Computed values

R-stacked bilayer WSe2 sliding from the AbA BcB to the AbA CaC configuration, P = 4 GPa along the layer normal, ABC notation starting at the bottom, uppercase for anion sites | optB86b-vdW (remark: the same calculation in r2SCAN+rVV10 missed its lab check; sensitive to the choice of valence shells) | width of a shear domain wall in the Frenkel–Kontorova model: 2.58 nm
am-SiO2 with a surface concentration of 4.1 Si-CH3 moieties per nm², N atom (in a molecule with no bond to the surface; bonded to 2 C and Sn; one of 4 alike) of intact adsorbed Sn(NMe2)4, surface coverage 0.69 nm⁻² | PBEsol ΔSCF on r2SCAN+rVV10 geometries (remark: not checked against measurements; one small patch, and a learned potential made the glass) | XPS chemical shift of N 1s relative to nitrogen bonded to 2 C and Sn in gaseous tetrakis(dimethylamino)tin: -0.64 eV
diamond cubic Si, Fe at a substitutional site, charge -1, spin 5/2, about Td symmetry, nucleus: Fe with 4 Si at 2.39 Å, part of the defect and with the most spin | HSE06 (remark: transition-metal guests' couplings missed their lab check; the orbital term is left out, and may be large) | ⁵⁷Fe isotropic HFC constant: -6.34 MHz | ⁵⁷Fe dipolar hyperfine parameter A_dip (A∥ = A_iso + 2A_dip): 0.00 MHz
180°-twisted heterobilayer of HfSe2 atop ZrSe2 sliding from the stacking sequence AbC AcB to AbC BaC, site letters run upward, cations lowercase and anions uppercase, layers constrained to equal in-plane lattice constants | rev-vdW-DF2 (remark: not checked against measurements; sensitive to the choice of valence shells) | interlayer binding energy (in AbC AcB stacking): 18.83 meV/Å² | sliding barrier (out of AbC AcB stacking): 14.55 meV per unit cell | sliding barrier per area (out of AbC AcB stacking): 1.194 meV/Å² | sliding barrier (out of AbC BaC stacking): 11.73 meV per unit cell | peak interlayer shear stress (out of AbC AcB stacking): 269 MPa
bare W(110), reaction Ru(EtCp)2 → C14H17Ru* + H* (by C-H scission; Ru(EtCp)2 = bis(ethylcyclopentadienyl)ruthenium) at a full inhibitor layer of ethanol (bound by EtOH → C2H5O* + ½ H2; 6.7 per nm²), less one molecule per cell,, 1.48 nm² cell, gas at 10 Pa | transition-state theory on r2SCAN+rVV10 (remark: not checked against measurements; the reference layer relaxed to a lower form; with estimated vibrations) | Arrhenius activation energy for reaction from the adsorbed state (250 °C): 1.17 eV | log10(A / s⁻¹) for the reaction from the adsorbed state at 250 °C: 12.6 | log k (base 10, k in s⁻¹) for the surface reaction from the adsorbed state at 250 °C: 1.4 | log10 of the reverse rate constant in s⁻¹ at 250 °C: 5.6 | log10 of the fraction of impinging molecules that react at 250 °C: -12.1
gas-phase reaction Ba(triaz)2 → Ba(triaz) + triaz, triaz: 1,3-diisopropyltriazenido | r2SCAN-D4//PBE0-D3(BJ) (remark: not checked against measurements) | bond dissociation enthalpy, ΔH_298: 358.1 kJ mol⁻¹
WC [P-6m2], H hopping between interstitial positions | r2SCAN (remark: not checked against measurements) | 3D migration energy barrier E_m without zero-point correction: 1.42 eV | 3D migration energy barrier E_m with zero-point correction: 1.44 eV
Si2Cl6* dissociation to 2 SiCl3* on the Si termination of Mo5Si3(110) | harmonic transition-state theory on rev-vdW-DF2 (remark: this method missed its lab check on barriers; the path may rise further; a lower path, on which other bonds change too, may exist; only an estimate, as no saddle converged) | log10 of the rate constant of the forward reaction in s⁻¹ at 200 °C: 5.1 | log10 of the rate constant of the forward reaction in s⁻¹ at 300 °C: 6.2 | log10 of the rate constant of the forward reaction in s⁻¹ at 400 °C: 7.0 | log10 of the site-normalized backward rate constant in s⁻¹ at unit coverages, 300 °C: -9.3 | log₁₀ of the surface reaction probability per collision from the gas phase at 300 °C: -6.5
Langmuir–Hinshelwood step H* + Ti(CH3CH(CH3)O)(NH)* → CH3CH(CH3)OH* + Ti(NH)* on TiN(100) (N/Ti-terminated) | rev-vdW-DF2 (remark: this method puts whole depositions too far uphill) | ΔE of reaction with adsorbates at infinite separation: 1.83 eV
oxygen vacancy with 2 incorporated hydrogen atoms near the interface of amorphous HfO2 on amorphous In2O3, at a depth of 2.0 Å in amorphous HfO2 from interface 1 | r2SCAN (remark: one site in one model; a lower structure may be missing; the passivant doesn't stay bonded at the defect; not checked against measurements) | DFT reaction energy of passivation against H2 molecules, E_F at mid-gap in amorphous In2O3 (negative values exothermic): -3.79 eV
fluorine-doped silicate glass (SiOF) with 7 at% F (Si36F8O68 supercell), one H2O molecule, activated complex at the bottleneck of one simulation box, ring composition Si8O8, nearest atom of the unperturbed glass 1.72 Å from the center, minimum guest–host separation r(H···F) = 1.91 Å | r2SCAN+rVV10 (remark: the glass is a bond-switching model) | harmonic wavenumber ν̃ of the highest-frequency guest mode in a rigid glass matrix: 3870 cm⁻¹ | 2nd highest harmonic eigenfrequency of the guest with the glass immobilised: 3780 cm⁻¹ | rigid-host harmonic frequency ω of guest mode 3 (in descending order of frequency): 1620 cm⁻¹ | 4th highest harmonic frequency from the guest-only partial Hessian: 500 cm⁻¹ | 5th highest harmonic frequency from the guest-only partial Hessian: 460 cm⁻¹ | 6th highest harmonic frequency from the guest-only partial Hessian: 340 cm⁻¹
an adlayer of atomic Br on Sc/Si-terminated ScSi(010) (axes c < a < b), 1.16 nm² cell | rev-vdW-DF2 (remark: not checked against measurements; at best metastable in rev-vdW-DF2; the program warned about an electronic state) | integral formation energy per adsorbate at 9.5 nm⁻², referred to gaseous Br2: -2.11 eV
an N vacancy near the interface of SiO2 on Si3N4, 5.0 Å into the amorphous Si3N4 from interface 2, at a site bonded to 3 Si | HISS (remark: one site in one model; not converged with the cell's size; the same calculation in HSE06 missed its lab check) | spacing of the (q/q−1) and (q+1/q) charge transition levels, U_eff = ε(q/q−1) − ε(q+1/q), at q = -1: 3.49 eV | spacing of the (q/q−1) and (q+1/q) charge transition levels, U_eff = ε(q/q−1) − ε(q+1/q), at q = -2: 0.49 eV
a-InGaZnO (In:Ga:Zn = 2:3:1), In atom (neighbours O at 2.10, 2.17, 2.23 and 2.36 Å; H at 1.80 Å; nearest metal Ga at 3.17 Å; 1.8 Å from the defect) at an O vacancy holding one H (charge 0; as H on metal; the missing O was bonded to 1 In, 1 Ga and 1 Zn; nearest metals In at 1.9 Å, Zn at 2.1 Å, Ga at 2.3 Å, In at 3.3 Å and In at 3.4 Å) | r2SCAN (remark: not checked against measurements; a learned potential made the glass; it may ionize in a larger cell; this method's Ga and In couplings were 30 to 70% too small in two measured radicals; the isotropic part lacks core polarization; this form is never the stable one in HSE06) | isotropic hyperfine constant A_iso of ¹¹⁵In: -340 MHz | smallest-magnitude eigenvalue of the In-115 hyperfine matrix: -312 MHz | A_mid(¹¹⁵In) (hyperfine principal value of intermediate magnitude): -351 MHz | largest-magnitude principal value of the ¹¹⁵In hyperfine tensor: -358 MHz
clean C54 TiSi2(001) surface, C atom (in C3H9Si; bonded to 3 H and Si, and to Ti of the surface) of reacted SiMe3Cl (split into C3H9Si (on Si and Ti) and Cl (on Ti)), surface coverage 0.64 nm⁻² | r2SCAN on r2SCAN+rVV10 geometries (remark: the thin slab distorts; the surface is metastable, as it has a lower form; other products may be lower) | ground-state Bader charge of C: -0.77 e | net Bader charge of the core-ionized carbon atom, core-hole charge included: -1.45 e | Bader electrons gained by the adsorbate upon core-hole creation (overestimates the charge transfer): 0.68
Mo(110) (clean surface), surface Mo atom (bonded to H and 10 Mo, and to Cl of the adsorbate; level with the adsorbate-free surface's top heavy atom) beside reacted HfCp2Cl2 (split into C10H9ClHf (on Mo), H (on Mo) and Cl (on Mo)), surface coverage 0.89 nm⁻² | r2SCAN+rVV10 (remark: other products may be lower) | interatomic distance between bonded Mo and H atoms: 1.97 Å | Mo-Mo bond length (min): 2.66 Å | d_max(Mo–Mo): 3.19 Å | Mo–Cl bond length to the adsorbate: 2.63 Å
Ta [Im-3m], (6 5 -1) surface, miscut from (110), without reconstruction | RPBE on rescaled PBEsol geometries (remark: not checked against measurements) | electron work function: 4.3 eV
clean Mo(110) vs. amorphous SiO2 with 4.1 OH/nm², initial uptake of MoO2Cl2 after the inhibitor benzotriazole (100 Pa; a layer with a one-molecule gap in each cell wherever it stays), P_prec = 10 Pa | transition-state theory on rev-vdW-DF2//r2SCAN+rVV10 (no better than guessing on published processes) (remark: this method missed its lab check on sticking probabilities; first steps on ideal surfaces, not a film's selectivity; one patch of a glass that a learned potential made; the slab has a lower form; this approach missed its lab check on selectivity; uptake on Mo(110) may be too high; uptake on SiO2 may be too low) | log10 of the ratio of the uptake rate on Mo(110) to that on SiO2 at 250 °C: 7.3 | log10 of the ratio of the uptake rate on Mo(110) to that on SiO2 at 400 °C: 6.7
an isolated pair of neutral Cr and Pd atoms, lowest electronic state found, spin-unrestricted | scalar-relativistic LDA (remark: unlike r2SCAN's) | excess of α over β electrons at an interatomic distance of 1.4 Å: 2
MoO2Cl2 adsorbed on chlorinated monoclinic HfO2(-111), with 2.3 terminal Cl and 6.9 bridging Cl per nm², coverage 0.76 per nm², intact | ωB97M-V//r2SCAN+rVV10 (remark: not checked against measurements) | binding energy to the surface (negative if bound): -0.52 eV
amorphous InGaZnO4, O atom (bonded to 1 In and 2 Ga; 3.24 Å from the defect) at an O vacancy (charge +2; the missing O was bonded to 2 Ga and 1 Zn; nearest metals Zn at 1.9 Å, Ga at 2.1 Å, Ga at 2.7 Å, In at 3.6 Å and Ga at 3.8 Å) | r2SCAN (remark: such values missed their lab check; a learned potential made the glass; includes a lasting rearrangement of the glass) | ¹⁷O quadrupole coupling C_Q (eQV_zz/h): 6.33 MHz | quadrupolar asymmetry: 0.12
wurtzite AlN, Ti-on-Al substitution, neutral spin-1/2 defects at 1×10²⁰ cm⁻³, direction-averaged | HSE06 (partly with r2SCAN force constants) + T-matrix and Boltzmann transport (remark: the same calculation in r2SCAN missed its lab check; leaves out scattering by the defect's spin or reorientation) | lattice thermal conductivity (LTC) at T = 200 K: 278 W/m-K | lattice thermal conductivity (LTC) at T = 400 K: 135 W/m-K | lattice thermal conductivity (LTC) at T = 600 K: 92.0 W/m-K
the reaction Ti(CH3CH(CH2)CH3)(N(CH3)2)2Cl* → Ti(CH3C(CH2)CH3)(N(CH3)2)2Cl* + H* on Al-terminated γ-TiAl(110) | rev-vdW-DF2 (remark: this method missed its lab check; further bonds break past the saddle) | E_TS − E_IS, with the adsorbed reactant as initial state: 1.26 eV
CuAl2 [I4/mcm], Mo-O pair (Mo on Al's site and interstitial O), structure: θ phase, supercell size: 96 sites | r2SCAN (remark: not checked against measurements; the interaction reaches far, so further shells and periodic images may matter) | maximum binding energy among the configurations examined (attraction positive): 0.259 eV